Simulation summary

Compound, Symmetry, Case, Theory, Remark, Surface energy γ [J m⁻²]
Rb2Cd2SSe2, C2/m, "(110) slab, 8.1 Å thick", r2SCAN+D3(BJ)-ATM, -, 0.40
SrPdF6, R-3m, "(11-20) slab, 7.3 Å thick", r²SCAN, -, 0.24
In2CoNiSb2, R3m, "(11-20) slab, 4.3 Å thick", PBEsol, -, 0.90
BaAuGe, P-6m2, "(11-20) slab, 8.9 Å thick", PBEsol, -, 0.79
MoRu7, P-6m2, "(11-20) slab, 5.4 Å thick", r2SCAN+SOC, doubtful: it includes the strain energy of another functional's geometry, 3.34
Sn5S6, C2/m, "(110) slab, 11.8 Å thick", PBEsol, "doubtful: the cells may differ in a second way, such as a distortion that only some of them made, so their differences needn't come from the stated change", 0.15
CaZnIn, P-62m, "(10-10) slab, 6.3 Å thick", PBEsol, -, 0.91
Sc2BiTe, R-3m, "(11-20) slab, 4.2 Å thick", PET-MAD-S 1.6 (machine-learned potential), -, 0.70
RuCo4Al5, P4/mmm, "(110) slab, 8.1 Å thick", HSEsol, doubtful: it includes the strain energy of another functional's geometry, 2.73
CoTi2Si2, P4/mbm, "(100) surface, 8.8 Å film", HSEsol, doubtful: it includes the strain energy of another functional's geometry, 2.76
MoNiB2, P21/m, "(010) slab, 9.1 Å thick", MACE-MPA-0 (machine-learned potential), -, 3.22
TiMn2Pt3, Cmmm, "(010) slab, 11.8 Å thick", SevenNet-0 (machine-learned potential), not the ground state, 1.29